First-principles data

SCAN gives InAlN2 (P-6m2, No. 187) a mean atomic volume of 12.6 Å^3/atom.
r2SCAN predicts that NiAs-type BaO (P63/mmc) (-1% biaxial strain in the (0001) plane) has a mean atomic volume of 20.2 Å^3/atom.
r2SCAN gives Ba2SnTiO6 (P4/mmm, No. 123) (starting from the P4/mmm structure) a mean atomic volume of 13.4 Å^3/atom.
LDA gives Zr4CP4 (I4/mmm, No. 139) a mean atomic volume of 23.1 Å^3/atom.
PBE predicts that MoTiC2 (P-3m1, No. 164) has a mean atomic volume of 10.8 Å^3/atom.
PET-OMat-S (machine-learned potential) gives Zn2SSe (R3m, No. 160) a mean atomic volume of 21.9 Å^3/atom.
MACE-MPA-0 (machine-learned potential) gives InLiSe (C2/m) a mean atomic volume of 28.6 Å^3/atom.
PBE predicts that W3Fe2C (P4132) has a mean atomic volume of 12.8 Å^3/atom.